{"compound": "LuAl₃C₃", "space_group": "P6₃/mmc, #194", "system": "Zn_Al (4-fold site), dopant: Zn, 4.17%", "method": "DFT (r2SCAN)", "remark": "doubtful: the cells may differ in a second way, such as a distortion that only some of them made, so their differences needn't come from the stated change", "mean dopant–neighbour distance over the 4 closest atoms [Å]": 2.144}
{"compound": "normal spinel MgAl₂O₄", "system": "Mo_Mg, 1-in-8 replacement", "method": "DFT (r2SCAN)", "remark": "doubtful", "mean dopant–neighbour distance over the 4 closest atoms [Å]": 2.086, "relative variation of the volume per atom [%]": 1.654}
{"compound": "ZnAlPS", "space_group": "R3m, #160", "system": "Ga_Zn, 1-in-16 replacement", "method": "DFT (r2SCAN)", "remark": "doubtful: the k-mesh, or the interpolation on it, may be too coarse", "mean dopant–neighbour distance over the 4 closest atoms [Å]": 2.356}
{"compound": "Ag2HgSnSe4", "space_group": "Pmn21", "system": "Mo substituting for Ag, 1 in 8", "method": "DFT (r2SCAN)", "mean dopant–neighbour distance over the 4 closest atoms [Å]": 2.395, "relative variation of the volume per atom [%]": 1.048}
{"compound": "RhCo₈S₈", "space_group": "I4/mmm, #139", "system": "Mn_Co, 1-in-16 replacement", "method": "DFT (r2SCAN)", "remark": "doubtful", "mean dopant–neighbour distance over the 4 closest atoms [Å]": 2.262}
{"compound": "BaAg₂F₈", "space_group": "I422, #97", "system": "Cu_Ag, 1-in-6 replacement", "method": "hybrid DFT (HSE06)", "mean dopant–neighbour distance over the 4 closest atoms [Å]": 1.749, "relative variation of the volume per atom [%]": -2.146}
{"compound": "La2MnIr3P4", "space_group": "P-4m2", "system": "Mo substituting for Mn, 1 in 4", "method": "DFT (r2SCAN)", "remark": "doubtful: the result may have an error that comes from the set-up or the analysis", "mean dopant–neighbour distance over the 4 closest atoms [Å]": 2.432}
{"compound": "wurtz-stannite Cu₂HgSiS₄", "system": "Te_Cu, 1-in-8 replacement", "method": "DFT (r2SCAN)", "mean dopant–neighbour distance over the 4 closest atoms [Å]": 2.718, "relative variation of the volume per atom [%]": 5.154}
{"compound": "MgSn₃Zn₄O₈", "space_group": "Pm, #6", "system": "S_O (site 8 of 8), 1-in-16 replacement", "method": "r2SCAN+D3(BJ)", "mean dopant–neighbour distance over the 4 closest atoms [Å]": 2.522, "relative variation of the volume per atom [%]": 3.179}
{"compound": "InGa₅P₆", "space_group": "R3, #146", "system": "Si_In, 1-in-4 replacement", "method": "DFT (r2SCAN)", "mean dopant–neighbour distance over the 4 closest atoms [Å]": 2.295, "relative variation of the volume per atom [%]": -1.275}
{"compound": "Hf₂ZrNi", "space_group": "P4/mmm, #123", "system": "Ta_Hf, 1-in-16 replacement", "method": "DFT (r2SCAN)", "remark": "doubtful", "mean dopant–neighbour distance over the 4 closest atoms [Å]": 2.641}
{"compound": "scheelite-type YVO₄", "system": "Ni_V, dopant: Ni, 10%", "method": "hybrid DFT (HSE06)", "remark": "doubtful: the cells may be in different spin or electronic states, so their differences needn't come from the stated change", "mean dopant–neighbour distance over the 4 closest atoms [Å]": 1.730, "relative variation of the volume per atom [%]": 0.168}